First-principles data

Compound  Symmetry  System  Functional  Calculated band gap [eV]  measured
tin(IV) oxide (SnO2)  -  2D slab  PBE  2.7  -
monoclinic Au1 Bi1 Se4  P2/m  -  PBE  0.0  -
tetragonal La1 O6 Rb1 Zr2  P4/mmm  -  PBE  3.0  -
monoclinic N2 Sc1 Y1  C2/m  uniaxially strained by +1.6% along [100]  PBEsol  0.0  -
PtGeO2  R-3m  -  PBEsol  0.0  -
tetragonal C1 O2 Ti2  I-4m2  fixed Ge2CO2 cell  r2SCANh  2.0  -
tetragonal Cd1 Mo1 O6 Te1  P-42_1m  +1% isotropic strain within the (001) plane  PBE+D3(BJ)  3.1  unstrained Cd1 Mo1 O6 Te1 (tetragonal, P-421m): band gap = 3.59 eV
orthorhombic Cd1 O10 Sn4 Zn1  Amm2  -1% isotropic strain within the (010) plane  optB88-vdW  0.8  -
rhombohedral Bi1 Sb1 Se4 Sn1  R3m  -  rev-vdW-DF2  0.0  -
galena (PbS)  Fm-3m  at 3 GPa  rSCAN  0.5  PbS (NaCl type, Fm-3m) at ambient pressure: band gap = 0.42 eV (300 K, direct)
monoclinic dicopper tin trisulfide (Cu2SnS3)  Cm  -  r²SCAN  0.0  -
orthorhombic B2 Cl8 Li1 Na1  Amm2  -  HSE06@PBE  6.9  -
tetragonal O7 Pb3 Zr2  I4/mmm  -  r²SCAN  2.5  -
CsCl-type LaMg  -  -1% isotropic strain within the (110) plane  PBEsol  0.0  unstrained LaMg (Pm-3m): band gap = 0 eV (a metal, no gap)
tetragonal ordered Ge0.25Si0.75  P-4m2  +3% isotropic strain within the (100) plane  GW (G₀W₀@PBEsol)  0.6  -
Ga2AlP3  P3m1  -  HSE06  2.3  -